Simulation summary

When GaSeCl in P3m1 is calculated with r2SCAN meta-GGA, the r2SCAN starting-point direct band gap is 2.82 eV.